{"compound": "trigonal RbLiCrO4 (rubidium lithium chromium oxide)", "space_group": "P31c, no. 159", "system": "neutral vacancy on the chromium sublattice (V_Cr), 42 atoms per supercell", "method": "GGA-PBEsol", "net spin moment of the cell [μB]": 6, "largest spin moment on one atom [μB]": 1.389}
{"compound": "tetragonal TiNi5Si (titanium nickel silicide)", "space_group": "P4/mmm, no. 123", "system": "neutral vacancy on the nickel sublattice (V_Ni) (11-fold site), 28-atom host supercell, chemical potentials taken from the elemental phases", "method": "vdW-DF-cx", "remark": "doubtful: it includes the strain energy of another functional's geometry", "defect formation energy [eV]": 1.88}